Calculated properties

| formula | symmetry | system | functional | result |
|---|---|---|---|---|
| Hf2ZrNi4Si4 | Immm | temperature: 300 | Boltzmann equation in r2SCAN | average frequency-normalised phonon linewidth at 300 K (Boltzmann transport, r2SCAN) 0.61 %; off-diagonal share of the lattice thermal conductivity at 300 K from r2SCAN Boltzmann transport 1.13 % |
| Zr$_6$NiBi$_2$ intermetallic | P-62m | temperature: 300 | Boltzmann equation in r2SCAN | average frequency-normalised phonon linewidth at 300 K (Boltzmann transport, r2SCAN) 0.60 %; off-diagonal share of the lattice thermal conductivity at 300 K from r2SCAN Boltzmann transport 2.00 % |
| Sr$_3$Ni$_4$In$_4$ intermetallic | I-43m | temperature: 300 | Boltzmann equation in r2SCAN | average frequency-normalised phonon linewidth at 300 K (Boltzmann transport, r2SCAN) 1.95 % |